Computed values

[DFT (r2SCAN)] amorphous InGaZnO4 quenched at 270 K/ps, In atom (neighbours O at 2.00, 2.05 and 2.23 Å; nearest metal In at 3.07 Å; 2.52 Å from the defect) with the most spin in its sphere at an O vacancy holding one H (charge 0; as H on metal; the missing O was bonded to 1 In and 3 Zn; nearest metals Zn at 1.9 Å, Zn at 2.1 Å, Zn at 2.3 Å, In at 2.5 Å and Ga at 3.7 Å) (remark: a learned potential made the glass; the structure isn't a minimum in HSE06; this form is never the stable one in HSE06): net s spin on the atom (in its PAW sphere) = 0.168 electrons, net p spin on the atom (in its PAW sphere) = 0.103 electrons, net d spin on the atom (in its PAW sphere) = -0.003 electrons
[LAK on r2SCAN geometries] amorphous Ga-Zn oxide (Ga:Zn = 2:1), O atom (neighbours Ga at 1.80 Å (which has 3 O), Ga at 1.84 Å (4 O), Zn at 2.00 Å (4 O); 2.81 Å from the defect) at an O vacancy (charge +1; the missing O was bonded to 2 Ga and 1 Zn; nearest metals Ga at 1.7 Å, Ga at 1.7 Å, Zn at 2.1 Å, Zn at 3.6 Å and Zn at 3.8 Å) (remark: a learned potential made the glass; this form is never the stable one in HSE06): net s spin on the atom (in its PAW sphere) = 0.004 electrons, net p spin on the atom (in its PAW sphere) = 0.051 electrons